Computed values

Calculations on ZrICl (space group P-1) with HSE06+D3 yield an energy difference ΔE with respect to the C2/m ordered configuration of 11.69 meV atom⁻¹.
Calculations on IrNi2PtSc2 (space group P-1, No. 2) with BEEF-vdW (remark: doubtful: it includes the strain energy of another functional's geometry) yield an energy difference ΔE with respect to the C2/m ordered configuration of 0.023 meV atom⁻¹.
Calculations on S4SnTe (space group P1, No. 1) with HSE06+D3 yield an energy difference ΔE with respect to the C2/m ordered configuration of -13.77 meV atom⁻¹.
Calculations on Ag2As2AuK3 (space group P2/c, No. 13) with vdW-DF2 (remark: doubtful: it includes the strain energy of another functional's geometry) yield an energy difference ΔE with respect to the C2/m ordered configuration of 0.476 meV atom⁻¹.
With HSE06, we obtain for AgCo9Cu2 (space group P-1, No. 2) (P-1 configuration, 67% heteroatomic pairs) (remark: doubtful: it includes the strain energy of another functional's geometry) an energy difference ΔE with respect to the C2/m ordered configuration of 35.12 meV atom⁻¹.
With HSEsol, we obtain for Cd5S2Se2Te (space group P1, No. 1) (Cm configuration, 58% heteroatomic pairs) (remark: doubtful: it includes the strain energy of another functional's geometry) an energy difference ΔE with respect to the C2/m ordered configuration of 0.209 meV atom⁻¹.
With HSE12s, we obtain for B3MoV (space group Amm2, No. 38) (Amm2 configuration, 39% heteroatomic pairs) (remark: doubtful: it includes the strain energy of another functional's geometry) an energy difference ΔE with respect to the C2/m ordered configuration of 19.79 meV atom⁻¹.
Calculations on HgPb3Te4 (space group P-1, No. 2) (P-1-ordered) with r2SCAN (remark: doubtful: a label or description may not fit the structure that was computed) yield an energy difference ΔE with respect to the C2/m ordered configuration of 0.183 meV atom⁻¹.
With r2SCAN+D3(BJ), we obtain for SeTeW (space group P-1, No. 2) (P-1-ordered) (remark: doubtful: two programs disagree under rev-vdW-DF2) an energy difference ΔE with respect to the C2/m ordered configuration of 47.98 meV atom⁻¹.
Calculations on Pb2STe (space group Cm, No. 8) with r2SCAN yield an energy difference ΔE with respect to the C2/m ordered configuration of -8.551 meV atom⁻¹.
With r2SCAN-L, we obtain for B2OTi3 (space group C2/c, No. 15) (remark: doubtful: it includes the strain energy of another functional's geometry) an energy difference ΔE with respect to the C2/m ordered configuration of -16.67 meV atom⁻¹.
Calculations on Ba2Cd2Cu2Te5 (space group P1, No. 1) with HSE06 (remark: doubtful: it includes the strain energy of another functional's geometry) yield an energy difference ΔE with respect to the C2/m ordered configuration of 41.11 meV atom⁻¹.
With HSE06, we obtain for BiIn2Se (space group Imma, No. 74) (remark: doubtful: it includes the strain energy of another functional's geometry) an energy difference ΔE with respect to the C2/m ordered configuration of 27.61 meV atom⁻¹.
Calculations on gallium niobate (space group P1, No. 1) (P1 configuration, 59% heteroatomic pairs) with HSE06 (remark: doubtful: it includes the strain energy of another functional's geometry) yield an energy difference ΔE with respect to the C2/m ordered configuration of 86.10 meV atom⁻¹.
Calculations on I4Li2Sn (space group P1, No. 1) (P1 configuration, 38% heteroatomic pairs) with PET-OMAD-S+D3(BJ) (machine-learned potential) yield an energy difference ΔE with respect to the C2/m ordered configuration of 1.802 meV atom⁻¹.
With PBEsol, we obtain for Ba2OHI (space group P1) (remark: doubtful: it relaxed to a cell whose proportions differ from the given one's by over 8%) an energy difference ΔE with respect to the C2/m ordered configuration of 45.39 meV atom⁻¹.
Calculations on PtSe3Sn (space group P-1, No. 2) (P-1-ordered) with r2SCAN+rVV10 (remark: doubtful: two programs disagree under rev-vdW-DF2) yield an energy difference ΔE with respect to the C2/m ordered configuration of -34.82 meV atom⁻¹.
Calculations on PbSnTe2 (space group P-1, No. 2) (P-1-ordered) with r2SCAN yield an energy difference ΔE with respect to the C2/m ordered configuration of 0.788 meV atom⁻¹.
Calculations on CdClI (space group Cm, No. 8) (Cm configuration, 50% heteroatomic pairs) with rev-vdW-DF2 yield an energy difference ΔE with respect to the C2/m ordered configuration of 30.90 meV atom⁻¹.
With SevenNet-l3i5 (machine-learned potential), we obtain for S6SnTa2 (space group P1, No. 1) (Cm-ordered) (remark: doubtful: it includes the strain energy of another functional's geometry) an energy difference ΔE with respect to the C2/m ordered configuration of -1.785 meV atom⁻¹.
Calculations on FeNi2Pt3 (space group P1, No. 1) (Cm-ordered) with SevenNet-l3i5 (machine-learned potential) yield an energy difference ΔE with respect to the C2/m ordered configuration of -26.50 meV atom⁻¹.
Calculations on Ge3P4Sn (space group Pm, No. 6) with PET-OMAD-S+D3(BJ) (machine-learned potential) yield an energy difference ΔE with respect to the C2/m ordered configuration of 5.487 meV atom⁻¹.
With HSEsol, we obtain for MoSe6V2 (space group P1, No. 1) (P1-ordered) (remark: doubtful: it includes the strain energy of another functional's geometry) an energy difference ΔE with respect to the C2/m ordered configuration of 7.311 meV atom⁻¹.
With SG4, we obtain for Cd2MgY2Zn2 (space group P-1, No. 2) (P-1 configuration, 43% heteroatomic pairs) (remark: doubtful: it includes the strain energy of another functional's geometry) an energy difference ΔE with respect to the C2/m ordered configuration of 17.59 meV atom⁻¹.
Calculations on Cu2ZnSnO4 (space group P1) with BLYP (remark: doubtful: it includes the strain energy of another functional's geometry) yield an energy difference ΔE with respect to the C2/m ordered configuration of 18.60 meV atom⁻¹.
With r2SCAN+SOC, we obtain for C4MoNb2Ta (space group P1, No. 1) (Cm-ordered) (remark: doubtful: it includes the strain energy of another functional's geometry) an energy difference ΔE with respect to the C2/m ordered configuration of -2.721 meV atom⁻¹.
Calculations on Ag2BiGaSe4 (space group P1, No. 1) (Cm-ordered) with WC (remark: doubtful: it includes the strain energy of another functional's geometry) yield an energy difference ΔE with respect to the C2/m ordered configuration of 17.84 meV atom⁻¹.
Calculations on O6PbSr2Zr (space group Pmma, No. 51) with LDA (remark: doubtful: it includes the strain energy of another functional's geometry) yield an energy difference ΔE with respect to the C2/m ordered configuration of 2.911 meV atom⁻¹.
With SCAN+rVV10, we obtain for Li2O3Ta (space group C2/m, No. 12) (Imm2-ordered) (remark: doubtful: it includes the strain energy of another functional's geometry) an energy difference ΔE with respect to the C2/m ordered configuration of -5.500 meV atom⁻¹.
With MACE-MPA-0 (machine-learned potential), we obtain for Co2PdSe4 (space group P1) (Cm order) an energy difference ΔE with respect to the C2/m ordered configuration of 31.03 meV atom⁻¹.
With SCAN, we obtain for SnGeSe2 (space group C2/m) (remark: doubtful: it includes the strain energy of another functional's geometry) an energy difference ΔE with respect to the C2/m ordered configuration of -4.171 meV atom⁻¹.
Calculations on Cd2Pb2Se5Sn (space group P-1, No. 2) (P-1 configuration, 60% heteroatomic pairs) with HSE06 (remark: doubtful: it includes the strain energy of another functional's geometry) yield an energy difference ΔE with respect to the C2/m ordered configuration of -9.683 meV atom⁻¹.